compound; system; functional; shortest W-Rh distance [Å]; Bader charge of the W solute [e]; expansion normal to the boundary, relative to the clean one [Å]
tungsten-containing Σ = 5 (001) twist boundary in face-centred cubic Rh; substituting for Rh, 1.38 solute atoms per nm²; r2SCAN meta-GGA; 2.61; 1.19; 0.01